Ti₂Mo₂Ru (I4/mmm)
functional: mBEEF
D(E) averaged from about 0.2 eV below to about 0.2 eV above EF: 0.462 states/eV per atom

Ti₃Si (Pm-3m)
functional: MS-B86bl
remark: doubtful: the average over energy may be far from the value at the Fermi level itself, and can even change the other way
D(E) averaged from about 0.2 eV below to about 0.2 eV above EF: 1.080 states/eV per atom

Mo₂CuNi (Pmm2), in the unit cell of Mo₂IrNi
functional: OFR2
D(E) averaged from about 0.2 eV below to about 0.2 eV above EF: 0.822 states/eV per atom
Fermi velocity averaged over the Fermi surface: 3.044 10⁵ m/s

CoNi₃Cu₂Sn₂ (Fmmm), at 3 gigapascals
functional: HISS
D(E) averaged from about 0.2 eV below to about 0.2 eV above EF: 0.212 states/eV per atom